r2SCAN+rVV10 predicts that hexagonal molybdenum sulfide (MoS2) (space group P63/mmc) (2H, tensile loading ∥ [0001], uniaxial stress state) has an interatomic distance of the most elongated Mo-S neighbor pair at 10% strain in tension of 2.405 angstrom, an interatomic distance of the most elongated Mo-S neighbor pair at 11.3% strain in tension of 2.405 angstrom, an interatomic distance of the most elongated Mo-S neighbor pair at 11.9% strain in tension of 2.405 angstrom, an interatomic distance of the most elongated Mo-S neighbor pair at 12.5% strain in tension of 2.405 angstrom, an interatomic distance of the most elongated Mo-S neighbor pair at 13.1% strain in tension of 2.405 angstrom and an interatomic distance of the most elongated Mo-S neighbor pair at 13.8% strain in tension of 2.405 angstrom.